Simulation summary

r²SCAN gives Ru diffusion along the coincidence interface of Cu(111) with Ti-terminated TiN(111) (matched at 4:3 surface cells, rotated by 30°, TiN strained by -2.4% and -2.4%) (remark: this method missed its lab check; an idealized interface; may depend on the cell's width) an energy of the Ru interstitial or interstitialcy above the most stable state of Ru there of 3.26 eV.